Calculated properties

- InN2Sc (space group No. 123): DFT (LDA) (remark: doubtful) hole effective mass mh* harmonically averaged over directions 0.497 m₀
- Li2Ag3In3 (space group Cm), +3% biaxial strain in the (001) plane: DFT-PBE (remark: doubtful: the k-mesh, or the interpolation on it, may be too coarse) N(E) within ~0.2 eV of EF 0.322 states/eV per atom